## tetragonal rubidium potassium tantalum selenide (RbK2TaSe4) [I-42m, No. 121]
r2SCAN+rVV10 results
hole mass (in the ab plane): 1.3 m_e
hole mass (along c): 1.3 m_e

## monoclinic copper plutonium tin sulfide (CuPuSnS3) [P21/m, No. 11]
r²SCAN results
hole mass (along a): 2.2 m_e
hole mass (along b): 4.5 m_e
hole mass (normal to the ab plane): 10 m_e

## monoclinic cesium silver strontium bromide (CsAgSrBr4) [P21/m, No. 11]
r2SCAN+rVV10 results
hole mass (along b): 0.57 m_e
hole mass (at 3° from the normal to the bc plane): 8.0 m_e
hole mass (at 3° from c): 24 m_e

## tetragonal barium iron sulfide (Ba6Fe25S27) [P-4m2, No. 115]
r²SCAN results
hole mass (in the ab plane): 7.3 m_e

## triclinic AgH2Cl4 [P-1, No. 2]
r2SCAN+rVV10 results
hole mass (at 23° from a): 3.2 m_e
hole mass (at 3° from [1−11]): 4.9 m_e

## orthorhombic potassium lanthanum oxide (K3LaO3) [Imma, No. 74]
r²SCAN results
hole mass (along a): 2.2 m_e
hole mass (along b): 5.2 m_e

## orthorhombic Na2PO3F [P212121, No. 19]
r²SCAN results
hole mass (along a): 16 m_e
hole mass (along c): 30 m_e

## monoclinic C5H11Cl2N3 [P21, No. 4]
r2SCAN+rVV10 results
hole mass (along [101]): 4.2 m_e
hole mass (along b): 16 m_e
hole mass (at 28° from a): 34 m_e

## C17H13F3O2S [P-1]
r2SCAN+rVV10 results
hole mass (at 13° from b): 14 m_e
hole mass (at 19° from [101]): 25 m_e
hole mass (at 20° from the normal to the bc plane): 34 m_e

## orthorhombic K3Ti(O2)2F3 [Cmcm, No. 63]
r²SCAN results
hole mass (along b): 7.8 m_e
hole mass (along a): 11 m_e
hole mass (along c): 31 m_e

## monoclinic potassium gold hydride (KAuH) [C2/m, No. 12]
r²SCAN results
hole mass (at 33° from c): 0.35 m_e
hole mass (at 13° from [101]): 3.5 m_e
hole mass (along b): 4.9 m_e

## orthorhombic SrYCuTe2S [Cmcm, No. 63]
r2SCAN+rVV10 results
hole mass (along a): 0.28 m_e
hole mass (along b): 0.61 m_e
hole mass (along c): 2.6 m_e